According to r²SCAN, an O atom (bonded to 1 In, 1 Ga and 1 Zn; 3.53 Å from the defect) at an O vacancy holding two H (charge +2; as one H on metal and a hydroxyl; the missing O was bonded to 3 Zn; nearest metals Zn at 1.8 Å, Zn at 2.2 Å, Zn at 2.5 Å, Zn at 3.2 Å and In at 3.7 Å) in InGaZnO<sub>4</sub> (amorphous, quench rate = 270 K/ps) (remark: not checked against measurements; a learned potential made the glass; without the cell's charged background, about 0.2 eV higher per unit of positive charge; with the core hole its sign may differ) has an initial-state O 1s binding-energy shift (relative to its element's mean in the defect-free film) of 0.07 eV and an initial-state O 1s binding-energy shift (relative to the same atom without the defect) of 0.48 eV.